[HSE06] tetragonal MnIr2Al3(110) surface in P4/mmm, t_film = 8.3 Å: computed energy band gap = 0.00 eV